Simulation summary

GGA-PBEsol predicts that Ru4GeSn3 (space group R3) has an average volume per atom of 16.2 Å^3/atom.